Calculated properties

DFT-r2SCAN predicts that B2 nickel beryllide (remark: metallic, and in good metals electrons carry most of the heat) has a ratio of bulk to shear moduli (K/G) of 2.81, a longitudinal sound velocity vL of 6.73 km/s, a S-wave velocity VS of 3.30 km/s, a mean acoustic wave velocity of 3.71 km/s, a Debye temperature θD of 538 K and a minimum lattice thermal conductivity of 1.8 W/(m·K).
r2SCAN+rVV10 predicts that Ta4BTe8 in #55 has a CIE L* of 69, a colour parameter a* of -1, a CIE 1976 b* coordinate of -2 and a CIE 1976 a,b chroma of 2.
DFT-r2SCAN gives Ca2NiN2 in #139 a per-atom electron population of the occupied Ni(3d) states of 8.4, a centre of gravity of the occupied Ni 3d states with respect to the top of the valence band of -2.37 eV, a per-atom electron population of the occupied N(2p) states of 4.6 and a centre of gravity of the occupied N 2p states with respect to the top of the valence band of -2.15 eV.
DFT-r2SCAN predicts that Nb3Be3Ga2 in #63 has an average QTAIM atomic volume of Nb of 16.1 Å³, an average QTAIM atomic volume of Be of 5.6 Å³ and an average QTAIM atomic volume of Ga of 19.8 Å³.
r2SCAN+rVV10 gives C15H14O2 in #2 an electron effective mass along a direction 4° from [10−1] of 2.8 m_e and an electron mass parallel to the b-axis of 18 m_e.
r2SCAN+rVV10 shifted to the HSE06 gap gives RbGdBeSe3 in Cmcm an E_onset (direct absorption, α = 1/μm) of 3.08 eV, a theoretical absorption onset energy minus bandgap of 0.16 eV, an E_onset (direct absorption, α = 10/μm) of 3.46 eV, an α at 589 nm (direct transitions only) of 0.00 per μm and an ideal PCE at 0.5 μm absorber thickness (direct transitions only) of 3.5 %.
DFT-r2SCAN gives CsCl-type LaTl in Pm-3m a shear modulus of 17.5 GPa, an elastic modulus of 47.1 GPa, a Poisson's ratio ν of 0.35, a density of 9.06 g/cm³, a bulk modulus of elasticity of 52.0 GPa and a universal anisotropy of 2.6.
r2SCAN+rVV10 predicts that BeZrTe in Cmmm has a magnitude of CQ(Zr) of 4.51 MHz, a highest Zr NQR frequency of 1.22 MHz, a principal EFG component Vzz at the Te site of 9.49 ×10²¹ V/m² and an asymmetry parameter η of the Te EFG tensor of 0.03.
r2SCAN+rVV10 gives ScGaI4 in #12 an in-plane electron effective mass of 0.97 m_e, an electron DOS effective mass of 5.5 m_e, an effective conduction band density of states (300 K) of 3.2e+20 per cm³, a splitting between the lowest and second-lowest conduction bands of 0.68 eV, a hole mass of 0.45 m_e and a hole mass mh along the layers of 0.35 m_e.
DFT-r2SCAN predicts that La2NiRh2 in #71 has a shear modulus of 15.4 GPa, an elastic modulus of 43.9 GPa, a Poisson's ratio ν of 0.43, a density of 8.69 g/cm³, a bulk modulus of elasticity of 99.3 GPa and a universal anisotropy of 7.9.
DFT-r2SCAN gives Cs4Ca3H10 in #139 a ΔE_hull of 4 meV/atom, a cohesive energy (E_coh) of 2.39 eV per atom and a density of 3.06 g/cm³.
DFT-r2SCAN gives Zr4Au3 in I4/mmm a mean Bader charge on gold atoms of -1.23 e.
DFT-r2SCAN gives Ca2PdPt3Ge4 in #115 a C11 of 158 GPa, a C12 of 71.1 GPa, a C13 of 110 GPa, a C33 of 161 GPa, a C44 of 37.6 GPa and a C66 of 12.6 GPa.
r2SCAN+rVV10 gives C7H7N3OS in #2 an average QTAIM atomic volume of C of 8.4 Å³, an average QTAIM atomic volume of H of 6.2 Å³, an average QTAIM atomic volume of O of 18.0 Å³, an average QTAIM atomic volume of N of 14.2 Å³ and an average QTAIM atomic volume of S of 22.8 Å³.
r2SCAN+U+rVV10 predicts that Na4NiI6F in #8 has an average volume per atom of 31.7 Å3/atom.
DFT-r2SCAN gives Sc6AgAl5 in #65 an interband contribution to ε2 at 3 eV of 12 and an interband contribution to ε2 at 5 eV of 6.5.